Compound	Space group	Functional	Absorption of a small sphere in water (400 to 700 nm) [μm²/μm³]	Absorption of a small sphere in water (700 to 1350 nm) [μm²/μm³]
orthorhombic Ba-Ni-Rh-In compound Ba2NiRhIn4	Amm2, No. 38	DFT (r2SCAN)	21	7.1
FeCu2Zn	P4mm	DFT (r2SCAN)	20	3.9
tetragonal Ca-Zn-Ga compound Ca4ZnGa	P4/mmm, No. 123	DFT (r2SCAN)	51	5.2
orthorhombic lanthanum magnesium germanide LaMg5Ge2	Immm, No. 71	DFT (r2SCAN)	14	4.5
monoclinic palladium gold antimonide Pd3Au2Sb2	C2/m, No. 12	DFT (r2SCAN)	16	4.6
Ta2NbP	Cmcm	DFT (r2SCAN)	12	4.6
Sc3IrGa3	C2/m	DFT (r2SCAN)	18	5.6
monoclinic Y6PN2S2	C2/m, No. 12	DFT (r2SCAN)	24	11
orthorhombic Rh-Pt compound Rh3Pt4	Immm, No. 71	DFT (r2SCAN)	8.6	1.7
monoclinic La-Ru-In compound La3RuIn	P21/m, No. 11	DFT (r2SCAN)	16	4.9
tetragonal strontium zinc aluminum germanide Sr2Zn4AlGe3	P-4m2, No. 115	DFT (r2SCAN)	10	7.4
ScHfZnGa	P4mm	DFT (r2SCAN)	14	3.1
Ag5F	Cm	DFT (r2SCAN)	44	5.3
V4W3Cr2	C2/m	DFT (r2SCAN)	10	4.3
Mg4PdAgAu2	R-3m	DFT (r2SCAN)	16	2.3
hexagonal Sr2Cu2SbP	P-6m2, No. 187	DFT (r2SCAN)	11	0.44
TiRh4Zn2In	P4/mmm	DFT (r2SCAN)	10	4.3
tetragonal titanium nickel antimonide TiNi9Sb2	P4/mmm, No. 123	DFT (r2SCAN)	14	3.1
tetragonal strontium iron tin oxide Sr2FeSnO6	P4/mmm, No. 123	r2SCAN+U	10	9.4
tetragonal W-Ni-Pt compound WNi4Pt4	I4/mmm, No. 139	DFT (r2SCAN)	9.0	2.7
cubic Zr-Bi compound Zr7Bi	Fm-3m, No. 225	DFT (r2SCAN)	14	5.7
tetragonal Mg-Hf-Al compound Mg2HfAl5	I4/mmm, No. 139	DFT (r2SCAN)	8.4	3.1
tetragonal calcium yttrium platinum phosphide Ca2YPt7P3	I-4m2, No. 119	DFT (r2SCAN)	16	4.1
Hf4ZnInC2	P-6m2	DFT (r2SCAN)	17	6.3
tetragonal lanthanum magnesium rhodium boride La2MgRh5B2	P4/mbm, No. 127	DFT (r2SCAN)	15	7.3
monoclinic Mg-Zn-Al compound Mg2Zn2Al3	C2/m, No. 12	DFT (r2SCAN)	6.0	2.2
hexagonal zirconium ruthenium aluminum silicide Zr3RuAl3Si2	P-62m, No. 189	DFT (r2SCAN)	10	4.6
damiaoite (PtIn2)	-	DFT (r2SCAN)	27	1.9
trigonal Li-Pd-Ga compound Li3Pd4Ga2	P-3m1, No. 164	DFT (r2SCAN)	28	3.9
monoclinic La4Ge5Si2	P2/m, No. 10	DFT (r2SCAN)	15	5.0
tetragonal Ni-Zn-Al compound Ni9Zn2Al	P4/mmm, No. 123	DFT (r2SCAN)	18	3.5
delafossite EuCuO2	-	r2SCAN+U	2.5	6.0